DFT results

[r2SCAN] TlPd6V (space group Fm-3m, #225): K_0 = 160 GPa
[r2SCAN] ZrSi3 (space group Pmma, #51): ρ = 4.15 g/cm3, decomposition energy (negative if stable) = 31 meV atom⁻¹, cohesive energy per atom = 5.39 eV atom⁻¹, N(E_F) = 0.18 per eV per atom
[r2SCAN+DMFT at 600 K with a fixed double counting] IrNi11 (space group P-3m1, #164), double counting: fixed, bands: r2scan, kelvin: 600: magnetic-ion character at the poorer band edge in DMFT, set to 0 if gapless or if a wide band determines the gap = 0.00 %
[HSE06] MgSO4 (space group Cmcm, #63): theoretical minimum direct band gap = 7.98 eV
[the RPA on formation and cohesion (on r2SCAN's orbitals)] SrHfAs2 (space group R-3m): cohesive energy in the random-phase approximation = 4.60 eV atom⁻¹
[revTPSS] MnVTi2 (space group Fm-3m, #225): formation energy from the elements = -0.05 eV atom⁻¹
[r2SCAN+U] CrFeCuAgO4 (space group P2/c, #13): ρ = 6.09 g/cm3, decomposition energy (negative if stable) = 29 meV atom⁻¹
[r2SCAN+rVV10] α-Ga2O3: formation energy from the elements = -2.14 eV atom⁻¹ [expt.: Ga2O3 (β, monoclinic, C2/m): formation enthalpy = -1089.1 kJ/mol]
[r2SCAN] GaFeMnV (space group F-43m, #216): rigidity modulus = 39 GPa, E-modulus = 105 GPa
[r2SCAN] Nb2Fe2Lu2Sr3As2N6S (space group I4/mmm, #139), (001) face: specific surface energy = 0.49 J/m2
[r2SCAN+U] Fe2O3 (space group C2/m): ρ = 4.85 g/cm3, decomposition energy (negative if stable) = 46 meV atom⁻¹ [expt.: Fe2O3 (α, R-3c): density = 5.24 g/cm³ (mineral)]
[r2SCAN] CaSO4 (space group R3m, #160): formation energy from the elements = -2.18 eV atom⁻¹ [expt.: CaSO4 (Cmcm): formation enthalpy = -340.27 kcal/mol, or -2.4593 eV/atom (298 K)]
[r2SCAN+rVV10] VCu3O6 (space group P-1, #2): net magnetic moment μ = 0.00 μ_B/atom
[r2SCAN] PbNiO3 (space group R3c), (01-12) surface: specific surface energy = 1.07 J/m2
[r2SCAN] tetragonal NiMo2B2, (110) face, treated as non-magnetic: specific surface energy = 3.51 J/m2
[r2SCAN] ZnAu2Sc (space group Fm-3m, #225): theoretical band gap = 0.00 eV
[r2SCAN] CoNiLa2O6 (space group R-3, #148): ρ = 7.19 g/cm3, decomposition energy (negative if stable) = -5 meV atom⁻¹, cohesive energy per atom = 5.96 eV atom⁻¹
[r2SCAN] BiLi2IO5 (space group P1, #1): formation energy from the elements = -1.27 eV atom⁻¹
[r2SCAN] Fe3In (space group Pm-3m): rigidity modulus = 36 GPa, E-modulus = 98 GPa
[r2SCAN+rVV10] Sn3SbAs (space group P63/mmc): net magnetic moment μ = 0.00 μ_B/atom
[r2SCAN] pyrochlore Sc2Mn2O7: spin-spiral energy gain over the lowest collinear state = 0.2 meV per magnetic atom
[r2SCAN+rVV10] Bi2B9S9 (space group P-3m1, #164), treated as non-magnetic: formation energy from the elements = -0.41 eV atom⁻¹
[r2SCAN+rVV10] AlCdCuBaSe4 (space group I-4, #82): formation energy from the elements = -1.12 eV atom⁻¹
[r2SCAN+rVV10] stannite SnCdCu2S4: theoretical band gap = 0.28 eV [expt.: band gap = 1.37 eV]
[r2SCAN] Mn2FeBe (space group Imm2): maximum local moment m_max = 3.20 Bohr magnetons, saturation magnetisation μ_0M_s = 0.00 T, abs(P(E_F)) = 0.00 %
[r2SCAN] AgCu2SbS4 (space group I-42m): atomic volume = 20.8 A^3/atom
[r2SCAN] GaRhMn (space group P3m1, #156): formation energy from the elements = -0.52 eV atom⁻¹
[r2SCAN] K3SnOF5 (space group P21): formation energy from the elements = -2.75 eV atom⁻¹
[r2SCAN] Au2ScRuO6 (space group Amm2): formation energy from the elements = -1.34 eV atom⁻¹
[r2SCAN] In2Ga4O9 (space group P-3c1): rigidity modulus = 84 GPa, E-modulus = 223 GPa
[PBEsol+DMFT at 600 K with a fixed double counting, paramagnetic] Co4Ni7Zn (space group P4/mmm), double counting: fixed, kelvin: 600: charge gap of the paramagnetic DMFT solution = 0.0 eV, DMFT mass enhancement = 2.30, electronic specific heat coefficient γ per formula unit from dynamical mean-field theory = 216.4 mJ/(mol K²), max. long-lived local moment m_z (DMFT, PM phase) = 1.10 Bohr magnetons, largest instantaneous local magnetic moment along one axis from DMFT = 1.69 Bohr magnetons
[HSE06] Be(SCN)2 (space group P-4m2): theoretical band gap = 2.38 eV